Within PBEsol, CsH₃Cd₂S₂O₁₀ (No. 12) is found to have a bulk modulus of 36 GPa.

TiMn4Al (F-43m) (-1.5% biaxial strain in the (111) plane) was studied in PBEsol, where its density of states within about 0.2 eV of the Fermi level equals 1.243 states/eV per atom, its energy relative to the unstrained cell equals 6.720 meV/atom and its mean in-plane stress, positive in tension equals -5.941 GPa.

Within r2SCAN, the barium lead gold arsenide BaPbAu₂As₂ (No. 164) (-0.8% biaxial strain in the (11-20) plane) is found to have a density of states within about 0.2 eV of the Fermi level of 0.134 states/eV per atom, an energy relative to the unstrained cell of 1.142 meV/atom and a mean in-plane stress, positive in tension of -0.839 GPa.

Within HISS, B2 PdAl (No. 221) (+1% uniaxial strain along [111]) is found to have a volume of 14.2 Å³ per atom.

Within PET-OMat-S (machine-learned potential), the W-Ni compound W₃Ni (No. 223) (remark: without LO-TO splitting) is found to have a highest zone-center phonon frequency of 266 cm⁻¹.

Within PET-OMat-S (machine-learned potential), TiNb2Cd (P42/mmc) is found to have a shear modulus (Hill average) of 17.45 GPa, a Young's modulus (Hill average) of 50.02 GPa, an elastic constant C11 of 187.7 GPa, an elastic constant C12 of 98.62 GPa, an elastic constant C13 of 93.81 GPa and an elastic constant C33 of 180.9 GPa.

Within MS2, the tin arsenide Sn₃As₄ (No. 215) (at 1 GPa) is found to have a hole mass (harmonic mean over directions) of 0.357 m_e.

the titanium aluminum indium nitride Ti₆AlInN₂ (No. 123) (on the lattice of Ti6TlInN2) was studied in r2SCAN, where its theoretical band gap equals 0.00 eV.

Within r2SCAN+D3(BJ), Li₃PSe₄ (No. 31) (-2.4% biaxial strain in the (010) plane, other dimensions held) (remark: doubtful) is found to have a mean electron effective mass of 0.86 electron masses.

Within r2SCAN+D4, AgH₂OCl (No. 51) is found to have a median energy of the optical transitions of 9.293 eV.

the Hf-Fe compound HfFe₅ (No. 216) was studied in LDA, where its elastic constant C44 equals 106.5 GPa, its largest spin moment on one atom equals 2.686 μB, its magnetocrystalline anisotropy (positive for an easy axis) equals 0.000 meV/atom, its magnetocrystalline anisotropy per volume (positive for an easy axis) equals 0.000 MJ/m³, its orbital moment of the most magnetic element equals 0.068 μB and its Poisson's ratio (Hill average) equals 0.304.

Within PBE0, InBrI₂ (No. 2) (at 4 GPa) is found to have a theoretical band gap of 2.32 eV.

SnSeTe (I212121) was studied in B1WC, where its onset of strong absorption (10 per μm) equals 2.523 eV, its reflectance at 589 nm equals 26.82 %, its refractive index at 589 nm equals 3.148, its extinction coefficient at 589 nm equals 0.005, its refractive index at 193 nm equals 1.915 and its extinction coefficient at 193 nm equals 1.931.

Within r2SCAN+D3(BJ)-ATM, the barium copper cadmium sulfide Ba₂Cu₂Cd₂S₅ (No. 12) is found to have a formation energy of -1.31 eV per atom.

Pb2NbSnO6 (P4/mmm) was studied in SevenNet-l3i5 (machine-learned potential), where its volume equals 14.0 Å³ per atom.

the iridium aluminum oxide IrAlO₄ (No. 109) was studied in PBEsol (remark: doubtful: two programs disagree under PBEsol), where its reflectance at 589 nm equals 25.45 %, its extinction coefficient at 589 nm equals 1.229 and its extinction coefficient at 193 nm equals 1.085.

CsKNH₅ (No. 8) was studied in HSE06, where its mean electron effective mass equals 0.97 electron masses.

Within r2SCAN, the potassium gold titanium selenide K₂Au₂TiSe₄ (No. 21) is found to have a volume of 27.1 Å³ per atom.

Hg₄ZnSeTe₄ (No. 160) (+1% uniaxial strain along [0001]) was studied in r2SCAN, where its energy relative to the unstrained cell equals 0.520 meV/atom and its uniaxial stress, positive in tension equals 0.568 GPa.

the Hf-Mo compound Hf₄Mo (No. 166) was studied in HSE06, where its formation energy equals 0.06 eV per atom.

the Mg-Zn compound Mg₇Zn (No. 187) (-0.5% uniaxial strain along [1-100]) was studied in SevenNet-0 (machine-learned potential), where its energy relative to the unstrained cell equals 0.046 meV/atom and its uniaxial stress, positive in tension equals -0.128 GPa.

Within PBEsol, the manganese iron boride MnFe₃B₄ (No. 25) is found to have a volume of 7.8 Å³ per atom.

the sodium silver aluminum chloride NaAg₂AlCl₆ (No. 146) was studied in DD-PBE0, where its theoretical band gap equals 5.26 eV.

Within PBEsol+D3, the lithium sulfide Li₂S (No. 194) is found to have a bulk modulus of 41 GPa. Experimentally, Li2S (Fm-3m) has a bulk modulus of 52 GPa.

Within r2SCAN, the barium lutetium copper telluride BaLuCuTe₃ (No. 63) is found to have a density of 6.819 g/cm³, a mean distance to the nearest neighbour of 2.845 Å, a lattice constant a of 4.400 Å, a lattice constant b of 14.90 Å, a lattice constant c of 11.28 Å and a mean distance from the Lu site to its 6 nearest neighbours of 3.030 Å.

Within r2SCAN, Cu₂GeP₂ (No. 122) (on the lattice of Cu2SiP2) is found to have a density of states within about 0.2 eV of the Fermi level of 0.036 states/eV per atom.

Within HSE06, N-Nb₂O₅ (-2.4% biaxial strain in the (001) plane) is found to have a theoretical smallest direct gap of 3.731 eV, an energy relative to the unstrained cell of 21.72 meV/atom and a mean in-plane stress, positive in tension of -10.28 GPa. When unstrained Nb2O5 (orthorhombic, Pbam) is measured, the band gap is 3.5 eV.

Cs2UI6 (P-3m1) was studied in PBEsol, where its lattice constant a equals 8.240 Å, its lattice constant c equals 6.829 Å, its density equals 5.232 g/cm³ and its mean distance to the nearest neighbour equals 3.212 Å.

Na4CuI5 (R-3m) was studied in SevenNet-0 (machine-learned potential), where its lowest optical phonon at the zone centre (negative if imaginary) equals -31.40 cm⁻¹.

MgCd₃SeTe₃ (No. 156) (-2.4% biaxial strain in the (0001) plane) was studied in LDA, where its energy relative to the unstrained cell equals 10.14 meV/atom and its mean in-plane stress, positive in tension equals -1.912 GPa.

XeCl₂ (No. 139) was studied in HSE06+D3, where its volume equals 51.0 Å³ per atom.

β-NiMn (+2% uniaxial strain along [001], other dimensions held) was studied in v2-sregTM, where its net magnetic moment equals 2.24 μB per atom.